Computed values

## fcc palladium (311) surface, 10.5 Å film
vdW-DF-C09 results
remark: doubtful: it includes the strain energy of another functional's geometry
surface formation energy: 2.3 J/m^2
observed: Pd (fcc, Fm-3m): mean surface energy = 2.1 J/m²

## tetragonal SrPtCuAs2 (100) surface (P4/nmm), 4.3 Å film
N12 results
remark: doubtful: it includes the strain energy of another functional's geometry
surface formation energy: 0.7 J/m^2

## BaCu2Al (P63/mmc), (10-10) surface, 3.7 Å film
DFT-r2SCAN results
surface formation energy: 1.1 J/m^2

## monoclinic InTaO4 (indium tantalate) (C2/m), (001) slab, 6.6 Å film
N12 results
remark: doubtful: it includes the strain energy of another functional's geometry
surface formation energy: 1.1 J/m^2

## VNiGe (P21/m), (010) surface, 10.1 Å film
DFT-PBEsol results
surface formation energy: 2.2 J/m^2

## tetragonal MgY2Ag (110) surface (P4/mmm), 13.0 Å film
DFT-r2SCAN results
surface formation energy: 1.1 J/m^2

## HfZrAg2 (P4mm), (110) surface, 12.1 Å film
DFT-PBEsol results
surface formation energy: 1.7 J/m^2

## tetragonal RhPt2Ni2Al5 (110) surface (P4/mmm), 6.2 Å film
DFT-r2SCAN results
surface formation energy: 1.5 J/m^2